First-principles data

We ran RPBE//rev-vdW-DF2 on the surface reaction SiH2F2_ads → SiHF2_ads + H_ads on tetragonal MoSi2(110) terminated by both Mo and Si atoms (remark: it probably has a faster way to split) and found that its energy barrier for the surface reaction from the adsorbed initial state is 0.06 eV and its E_TS − E(gas-phase reactant) is -0.50 eV. We ran RPBE//rev-vdW-DF2 on the reaction Co(acac)2* → Co(acac)* + acac* on Co(0001) (acac: acetylacetonate) (remark: it probably has a faster way to split; only an estimate, as no saddle converged; the reactant is unbound in this method, so this means little) and found that its energy barrier for the surface reaction from the adsorbed initial state is 1.44 eV.